r2SCAN meta-GGA predicts that Rb2BaP2O6 (space group C2/m) has an energy of formation of -2.60 eV per atom.
r2SCAN meta-GGA predicts that AgMo2SbO8 (space group I-4) has an energy of formation of -1.68 eV per atom.
r2SCAN meta-GGA predicts that YZr4Ir5 (space group P4/mmm) has an energy of formation of -0.88 eV per atom.
r²SCAN+rVV10 gives C12H24MgO2 (space group P-1) an energy of formation of -0.20 eV per atom.
r²SCAN+U gives Li2MnCrF6 (space group P1) an energy of formation of -2.94 eV per atom.
r2SCAN meta-GGA predicts that DyPdSn (space group Pnma) has an energy of formation of -0.99 eV per atom.
r2SCAN meta-GGA gives Ca6Mg5Zn (space group Cmmm) an energy of formation of -0.09 eV per atom.
r²SCAN+rVV10 gives Cs2CdU3S8 (space group R3m) an energy of formation of -1.59 eV per atom.
r²SCAN+rVV10 gives Cs3Hg2Br5Cl2 (space group I4/mmm) an energy of formation of -1.40 eV per atom.
r2SCAN meta-GGA gives YZn3As3 (space group Pnma) an energy of formation of -0.62 eV per atom.
r2SCAN meta-GGA predicts that VW14Mo (space group Cmmm) has an energy of formation of -0.03 eV per atom.
r²SCAN+rVV10 gives C18H26CuN4O4 (space group P-1) an energy of formation of -0.23 eV per atom.
r2SCAN meta-GGA gives Ti6MnRu5 (space group Immm) an energy of formation of -0.73 eV per atom.
r2SCAN meta-GGA gives Co4RhS8 (space group C2/m) an energy of formation of -0.46 eV per atom.
r²SCAN+U+rVV10 gives RbCuVCl6 (space group C2) an energy of formation of -1.41 eV per atom.
r2SCAN meta-GGA gives La3RuIn3Ge2 (space group P-62m) an energy of formation of -0.75 eV per atom.
r2SCAN meta-GGA gives KBa3BiO6 (space group R-3c) an energy of formation of -2.25 eV per atom.
r²SCAN+rVV10 predicts that FrMg4Sb3 (space group P4/mmm) has an energy of formation of -0.62 eV per atom.
r2SCAN meta-GGA gives Sr5AgAu2 (space group I4/mcm) an energy of formation of -0.51 eV per atom.
r²SCAN+rVV10 gives Ba3OSe2 (space group C2/c) an energy of formation of -2.47 eV per atom.
r²SCAN+rVV10 predicts that PtV2Te6 (space group C2/m) has an energy of formation of -0.44 eV per atom.
r2SCAN meta-GGA predicts that HgTi(AsO4)2 (space group C2/m) has an energy of formation of -1.68 eV per atom.
r2SCAN meta-GGA predicts that Pd12CuAg3 (space group P4/mmm) has an energy of formation of -0.04 eV per atom.
r2SCAN meta-GGA predicts that Y4CuGa3 (space group P4/mmm) has an energy of formation of -0.55 eV per atom.